Sb_{P} in rhombohedral BaFe₂O₈P₂ (space group R3̄, No. 148) (1 in 8) was studied in HLE16, where its M_tot per cell equals 32 Bohr magnetons and its maximum local spin moment equals 3.666 Bohr magnetons.
Within HSE, the (110) surface of monoclinic cobalt indium oxide Co₃In₂O₈ (space group C2/m, No. 12) (4.9 Å film) is found to have a theoretical band gap of 1.4 eV.
Within GGA-PBEsol, the (100) surface of monoclinic LaSc₂Rh₉ intermetallic (space group C2/m, No. 12) (8.4 Å film) is found to have a N(E) within ~0.2 eV of EF of 1.044 states/eV per atom.
Within r²SCAN, trigonal ordered Rb₀.₅K₂.₅P (space group P3m1, No. 156) is found to have a volume per atom of 36 Å3/atom.
Within r²SCAN, hexagonal AlC₂SiTi₄ (space group P6̄m2, No. 187) is found to have a N(E) within ~0.4 eV of EF of 0.377 states/eV per atom.
The (101̄0) surface of trigonal AlO₃Si (space group P3̄1m, No. 162) (8.2 Å film) was studied in HSE, where its γ_surf equals 1.4 J/m^2.
Sc_{La} (next to 4 Ag, 6 La and 4 Zn) in tetragonal La₄AgZn₃ intermetallic (space group P4/mmm, No. 123) (1 in 16) was studied in r²SCAN, where its N(E) within ~0.4 eV of EF equals 0.908 states/eV per atom.
Within r²SCAN, the (001) surface of tetragonal CN₂Ti₆ (space group P4₂/mnm, No. 136) (13.7 Å film) is found to have a N(E) within ~0.2 eV of EF of 0.681 states/eV per atom.
The (010) surface of KMnCl3 (space group P21/m) (7.8 Å film) was studied in r²SCAN (remark: not the ground state), where its maximum local spin moment equals 4.463 Bohr magnetons.
orthorhombic MgPb₂SSe₂ (space group Imm2, No. 44) was studied in r²SCAN, where its harmonic average of the effective mass of holes over crystal directions equals 0.238 m_0.
A neutral Ge vacancy in Ni5GeSi (space group P4/mmm) (28-atom cell) was studied in r²SCAN, where its average displacement of first-nearest-neighbor atoms away from the defect site equals -0.034 Å and its maximum host-atom displacement equals 0.041 Å.
The (110) surface of ZrNbMn2 (space group P4/mmm) (4.3 Å film) was studied in r²SCAN, where its theoretical band gap equals 0.0 eV.
Within r²SCAN, the (010) surface of NiAuSn4 (space group P21/c) (12.7 Å film) is found to have an average nearest-neighbor distance ⟨dNN⟩ of 2.609 Å, a separation of the film's two opposite outermost atomic planes of 10.81 Å and a shortest interatomic distance of 2.479 Å.
Within r²SCAN, orthorhombic titanium arsenide (space group Cmcm, No. 63) is found to have a volume per atom of 17 Å3/atom.
Within HSE, Bi_{Sc} in hexagonal AsSc₂Se (space group P6₃/mmc, No. 194) (25% Bi) is found to have a N(E) within ~0.4 eV of EF of 0.328 states/eV per atom.
Within HSE, I_{Te} (site 1 of 2) in monoclinic CdCu₂GeSTe₃ (space group Cm, No. 8) (1 in 12) (remark: doubtful: it includes the strain energy of another functional's geometry) is found to have a substitution energy E_sub of 0.7 eV.
Within LDA, orthorhombic As₃Ga₅Se₃ (space group Pmm2, No. 25) (remark: doubtful: the gap is so narrow that the bands may be inverted) is found to have a harmonic average of the effective mass of holes over crystal directions of 0.355 m_0.
Within GGA-PBEsol, Mn_{Fe} (site 6 of 6) in tetragonal Fe₆Co₄PdNi intermetallic (space group P4mm, No. 99) (16.7% Mn) is found to have a N(E) within ~0.4 eV of EF of 0.942 states/eV per atom, a spin polarisation in the vicinity of the Fermi level of -42.21 %, a M_tot per cell of 24.67 Bohr magnetons and a maximum local spin moment of 2.977 Bohr magnetons.
Mn_{V} (site 1 of 3) in orthorhombic V₃RuRh₄ intermetallic (space group Amm2, No. 38) (1 in 12) was studied in HISS (remark: doubtful: the cell isn't fully relaxed), where its N(E) within ~0.4 eV of EF equals 0.373 states/eV per atom, its spin polarisation in the vicinity of the Fermi level equals 25.40 %, its M_tot per cell equals 15.81 Bohr magnetons and its maximum local spin moment equals 4.484 Bohr magnetons.
tetragonal K₄Sr₃CdBi₄ intermetallic (space group I4̄2m, No. 121) was studied in PET-OMAD-S (machine-learned potential), where its B0 equals 14 GPa.
Within r²SCAN, Ca_{K} (7-fold site) in monoclinic BrHK₂S (space group P2₁/m, No. 11) (1 in 12) is found to have a theoretical widest gap in the density of states around EF of 3.904 eV and a theoretical occupied-unoccupied gap of 0.000 eV.
The (001) surface of monoclinic sodium ruthenium lead oxide NaRuPb₂O₆ (space group P2₁/c, No. 14) (8.1 Å film) was studied in r²SCAN (remark: doubtful: the cells may differ in a second way, such as a distortion that only some of them made, so their differences needn't come from the stated change), where its magnetization M equals 0.1 μB per atom.
Within HSE, V_{Rh}⁰ (14-fold site) in rhombohedral Rh₃In₄ intermetallic (space group R3̄m, No. 166) (28-atom cell, Rh-rich) (remark: doubtful: it includes the strain energy of another functional's geometry) is found to have a formation energy E_f of 1.2 eV.
The (100) surface of CaMnRuGe2 (space group I-4m2) (4.0 Å film) was studied in HSE, where its N(E) within ~0.2 eV of EF equals 0.372 states/eV per atom, its spin polarisation in the vicinity of the Fermi level equals 29.75 % and its maximum local spin moment equals 4.139 Bohr magnetons.
Oᵢ⁰ in orthorhombic Ba₄Au₃Al intermetallic (space group Pmm2, No. 25) (32-atom cell) was studied in HSE, where its N(E) within ~0.4 eV of EF equals 0.606 states/eV per atom.
P_{N} (site 1 of 3) in hexagonal CN₅Nb₄Ta₂ (space group P6̄m2, No. 187) (1 in 20) was studied in r²SCAN, where its N(E) within ~0.4 eV of EF equals 0.291 states/eV per atom.
Within rMS-RPBEl, the (100) surface of tetragonal CaAu₂In₂ intermetallic (space group I4/mmm, No. 139) (8.6 Å film) (remark: doubtful: it includes the strain energy of another functional's geometry) is found to have a γ_surf of 0.7 J/m^2.
S substituting for O (4-fold site) in KNaGdTaO5 (space group P4/nmm) (1 in 20) was studied in GGA-PBEsol, where its substitution energy E_sub equals 3.2 eV.
V_{I}⁰ (next to 1 Mg and 2 V) in a sheet of magnesium vanadium iodide MgVI₄ (36-atom cell) was studied in HSE, where its electron affinity χ equals 2.9 eV.
monoclinic Ge₃Sb₂SeTe₅ (space group Cm, No. 8) was studied in HSE (remark: doubtful), where its N(E) within ~0.4 eV of EF equals 0.202 states/eV per atom.
hexagonal MgZnGa intermetallic (space group P6̄m2, No. 187) was studied in HSE, where its N(E) within ~0.2 eV of EF equals 0.285 states/eV per atom and its mean Fermi speed equals 12.08 10⁵ m/s.
The (11-20) surface of InSnBi (space group P3m1) (5.1 Å film) was studied in HSE12s, where its N(E) within ~0.2 eV of EF equals 0.184 states/eV per atom.